Calculated properties

r²SCAN run on Ti2MoSi2 (C2/m) finished: mean Si-site bond distance (CN = 12) = 2.724 Å
PBEsol run on TaTiSi2 (P2/m) finished: mean Si-site bond distance (CN = 12) = 2.775 Å